Computed values

| formula | symmetry | system | functional | remark | result |
|---|---|---|---|---|---|
| RbAg3Al2 | Cmcm | interstitial B | DFT (r2SCAN) | in a cell of 24 atoms | binding energy of one added B atom -2.34 eV; volume that one added B atom takes up 22.9 Å³ |
| Co1 La3 | Pnma | B in an interstitial position | DFT (r2SCAN) | - | binding energy of one added B atom -0.38 eV; volume that one added B atom takes up 17.7 Å³; change of the cell's net moment with one B atom added -0.35 μB |
| palladosilicide (Pd₂Si) | - | B in an interstitial position | DFT (r2SCAN) | - | binding energy of one added B atom -0.98 eV; volume that one added B atom takes up 6.8 Å³; change of the cell's net moment with one B atom added 0.00 μB |
| Hf3ZnN | Cmcm | interstitial B | DFT (r2SCAN) | - | binding energy of one added B atom -0.66 eV; volume that one added B atom takes up 8.9 Å³; change of the cell's net moment with one B atom added 0.00 μB |
| hexagonal GdInO₃ | - | B in an interstitial position | DFT (r2SCAN) | may include the filling of a band | binding energy of one added B atom -1.65 eV |
| Fe7Ni2 | P-3m1 | interstitial B | DFT (r2SCAN) | - | binding energy of one added B atom -1.29 eV; volume that one added B atom takes up 8.2 Å³; change of the cell's net moment with one B atom added -1.43 μB |
| D88 Zr₅Si₃ | - | B in an interstitial position | DFT (r2SCAN) | - | binding energy of one added B atom 0.97 eV; volume that one added B atom takes up 4.0 Å³; change of the cell's net moment with one B atom added 0.00 μB |
| Zr2AlN | P63/mmc | interstitial B | DFT (r2SCAN) | - | binding energy of one added B atom 0.31 eV; volume that one added B atom takes up -3.1 Å³; change of the cell's net moment with one B atom added 0.00 μB |
| Ca2 Gd1 O3 | P-3m1 | B in an interstitial position | DFT (r2SCAN) | with one O atom pushed out of its site | binding energy of one added B atom -2.23 eV; volume that one added B atom takes up 22.7 Å³ |
| HfTa2N | P4/nmm | interstitial B | DFT (r2SCAN) | sensitive to the k-mesh | binding energy of one added B atom 0.63 eV |
| Ta1 W3 | Immm | B in an interstitial position | DFT (r2SCAN) | - | binding energy of one added B atom -1.35 eV; volume that one added B atom takes up 10.5 Å³; change of the cell's net moment with one B atom added 0.00 μB |
| C1 Si1 Ti2 | P6₃/mmc | B in an interstitial position | DFT (r2SCAN) | sensitive to the k-mesh | binding energy of one added B atom -0.27 eV |